With GGA-PBE, we obtain for NbZr2SiO8 (space group I-4, No. 82) (remark: doubtful: it includes the strain energy of another functional's geometry) a formation energy of -2.91 eV/atom. Calculations on Hg2PbSnS4 (space group Cmmm, No. 65) with GGA-PBEsol yield a formation energy of -0.30 eV/atom.